Simulation summary

1. vanadium aluminum carbide (P63/mmc, no. 194), iridium diffusion by exchange with a vacancy, on Al's site, paired with a vacancy of Al: DFT (r2SCAN) magnetic moment of the iridium atom in the minimum-energy configuration 0 Bohr magnetons, defect-induced volume change upon relaxation, lowest-energy state -0.9 Å³, nearest iridium-vanadium separation in the lowest-energy state 2.69 angstrom, nearest iridium-aluminum separation in the lowest-energy state 2.73 angstrom